DFT results

compound, space group, theory, density of states N(E) averaged over approximately E_F ± 0.4 eV [states/eV per atom]
Ru2Pt, Immm, WC, 0.949